Calculated properties

Cd2Pb3Se5 (C2/m), (0 1 0) slab, 12.0 Å thick by r²SCAN => surface energy 0.20 J/m²
ZnSiN2 (R3m), (11-20) slab, 6.2 Å thick by SevenNet-0 (machine-learned potential) => surface energy 1.00 J/m²
tetragonal BaFe2As2 (I4/mmm), (101) surface, 7.6 Å film by GGA-PBEsol (remark: doubtful: it includes the strain energy of another functional's geometry) => surface energy 1.11 J/m²
Al2GaP3 (Imm2), (0 1 0) slab, 17.5 Å thick by GGA-PBE => surface energy 0.92 J/m²
Al3Ni (R-3m), (11-20) slab, 7.0 Å thick by EAM (force field) => surface energy 1.29 J/m²
D022 VPd3 (I4/mmm), (100) surface, 5.7 Å film by MEAM (force field) => surface energy 2.18 J/m²
hessite (Ag2Te), (0 1 0) slab, 4.4 Å thick by GGA-PBEsol => surface energy 0.35 J/m²
rocksalt VC (Fm-3m), (0 0 1) slab, 14.6 Å thick by PET-MAD-S 1.6 (machine-learned potential) => surface energy 1.26 J/m²; vs expt.: VC (Fm-3m): mean surface energy 1.35 J/m²
Cd2SSe (P4/mmm), (1 1 0) slab, 11.1 Å thick by DFT-LDA => surface energy 0.42 J/m²
TiZrHf2O8 (Cmm2), (0 1 0) slab, 10.2 Å thick by LDA+U (remark: doubtful: it includes the strain energy of another functional's geometry) => surface energy 1.35 J/m²
CsCl-type LiAg (Pm-3m), (110) surface, 13.4 Å film by r²SCAN (remark: doubtful: it includes the strain energy of another functional's geometry) => surface energy 0.68 J/m²
Mo3W (Cmme), (1 1 0) slab, 3.9 Å thick by GGA-PBE => surface energy 3.02 J/m²
Ga6P3Sb2As (C2), (1 0 0) slab, 18.4 Å thick by PBE+D3(BJ) (remark: doubtful: it includes the strain energy of another functional's geometry) => surface energy 0.77 J/m²
alpha-quartz SiO2, (0001) slab, 9.1 Å thick by SevenNet-0 (machine-learned potential) => surface energy 2.21 J/m²; vs expt.: SiO2 (quartz, P3121): mean surface energy 0.78 J/m² (powder)
tetragonal GeO2, (0 0 1) slab, 4.3 Å thick by PBEsol+D3(BJ) (remark: doubtful: it includes the strain energy of another functional's geometry) => surface energy 2.71 J/m²
ZrSi2 (Fddd), (1 1 0) slab, 11.0 Å thick by rev-vdW-DF2 (remark: doubtful: it includes the strain energy of another functional's geometry) => surface energy 2.23 J/m²
InTl (Imma), (1 1 0) slab, 11.3 Å thick by MACE-MPA-0 (machine-learned potential) => surface energy 0.25 J/m²
hcp Au (P6_3/mmc), (0001) slab, 4.8 Å thick by GGA-PBEsol (remark: doubtful: the k-mesh, or the interpolation on it, may be too coarse) => surface energy 0.95 J/m²; vs expt.: Au (Fm-3m): mean surface energy 1.41 J/m² (at melting point, in vacuum, zero creep)
ScLiTe4 (P2_1/c), (0 0 1) slab, 13.9 Å thick by GGA-PBE (remark: doubtful: it includes the strain energy of another functional's geometry) => surface energy 0.24 J/m²
HfZnO3 (R3c), (11-20) slab, 5.3 Å thick by PET-OMat-S (machine-learned potential) => surface energy 1.19 J/m²
trigonal Y2O2S, (11-20) slab, 7.6 Å thick by GGA-PBE => surface energy 1.12 J/m²
rutile TiO2 (P42/mnm), (100) surface, 13.9 Å film by WC => surface energy 0.89 J/m²; vs expt.: TiO2 (rutile, P42/mnm): mean surface energy 2.2 J/m² (surface enthalpy)
Al2NiNb (I-4m2), (1 0 0) slab, 5.7 Å thick by r²SCAN (remark: doubtful: it includes the strain energy of another functional's geometry) => surface energy 2.03 J/m²
Cd2SeTe (Pmn2_1), (1 0 0) slab, 8.9 Å thick by PBEsol+D3(BJ) => surface energy 0.47 J/m²
Al4Co3 (C2/m), (0 0 1) slab, 4.5 Å thick by GGA-PBEsol => surface energy 1.87 J/m²
PtNi (R-3m), (11-20) slab, 9.3 Å thick by MEAM (force field) => surface energy 2.10 J/m²
Mo5Nb (Cmmm), (0 1 0) slab, 6.7 Å thick by GGA-PBEsol => surface energy 3.10 J/m²
L12 Pt3V, (1 1 1) slab, 6.7 Å thick by revPBE (remark: doubtful: it includes the strain energy of another functional's geometry) => surface energy 1.50 J/m²
PdTiGe (P-62m), (10-10) slab, 13.2 Å thick by GGA-PBEsol => surface energy 1.83 J/m²
Ta3CN2 (Imm2), (010) surface, 4.5 Å film by GGA-PBE (remark: doubtful: it includes the strain energy of another functional's geometry) => surface energy 3.57 J/m²
B20 RuGe (P2_13), (0 0 1) slab, 4.9 Å thick by GGA-PBE => surface energy 1.27 J/m²
wurtzite ZnTe, (11-20) slab, 8.5 Å thick by GGA-PBEsol => surface energy 0.29 J/m²; vs expt.: ZnTe (F-43m): surface energy 0.56 J/m² ((110) face, fracture energy, fracture experiments)